First-principles data

At the DFT-r2SCAN level, cubic InRbH₃ (space group Pm3̄m) shows a density of 4.27 g/cm³, a cohesive energy of 2.07 eV/atom and a states at Fermi level of 0.125 per eV per atom.
At the DFT-r2SCAN level, Ho3BiO3 (space group C2/m) (remark: 4f moments left out) shows a net moment of 0.0 μB/atom.